Simulation summary

According to DFT (r2SCAN), Pd at the fcc Cu Σ13 (431)[-111] symmetric tilt boundary (Cu substitutional site, 1.3 Å off the boundary plane, 1 solute/0.98 nm²) (remark: this method missed its lab check) has a segregation energy relative to a substitutional site in bulk Cu (negative = favorable segregation) of -0.10 eV.